The (100) facet of Ti₄Mo (space group #87) (10.7 Å film) was studied in HSEsol, where its density of states within about 0.2 eV of the Fermi level equals 0.981 states/eV per atom.

The (010) facet of LaY₂Ni₄Zn₂ (space group #12) (4.1 Å film) was studied in vdW-DF3-opt1 (remark: doubtful), where its density of states within about 0.2 eV of the Fermi level equals 0.709 states/eV per atom.

Within DFT (PBEsol), Mg₆Pd₂Cu (space group #164) is found to have a density of states within about 0.2 eV of the Fermi level of 0.360 states/eV per atom, a shear modulus (Hill average) of 20.60 GPa, a Young's modulus (Hill average) of 56.05 GPa, an elastic constant C11 of 123.6 GPa, an elastic constant C12 of 55.08 GPa and an elastic constant C13 of 32.25 GPa.

Within HSE06 hybrid DFT, the (101) facet of Ta₄CoSi (space group #124) (7.7 Å film) is found to have a density of states within about 0.2 eV of the Fermi level of 0.586 states/eV per atom.